Computed values

Crystal; Symmetry; System; Functional; Electron affinity (EA) [eV]
Ag2GeS3; No. 36; (100) surface plane, 11.7 Å film; DFT-r2SCAN; 4.34
GeSi; No. 187; (11-20) surface plane, 7.8 Å film, hydrogen-capped; DFT-PBE; 3.25
3C-carborundum; No. 216; (110) surface plane, 7.8 Å film, hydrogen-capped; DFT-PBEsol; 3.15
MoS4Se2W2; -; sheet; DFT-r2SCAN; 4.02
CdZn2Te3; P3m1; (11-20) surface, 8.9 Å film; HSE06@PBE; 3.46
HSi4; -; sheet, with Cl for the outermost H; DFT-PBEsol; 4.89
chalcopyrite lithium indium ditelluride; No. 122; (110) surface plane, 6.9 Å film; DFT-PBE; 3.82
As2GaIn4Sb3; No. 160; (11-20) surface plane, 8.9 Å film; DFT-r2SCAN; 3.81